Calculations on As4GeSnZn2 [I-4, tetragonal] with DFT-r2SCAN yield a formation energy of -0.2 eV/atom. With vdW-DF3-opt2, we obtain for Br2C3Nb4 [P-3m1, trigonal] a formation energy of -0.7 eV/atom.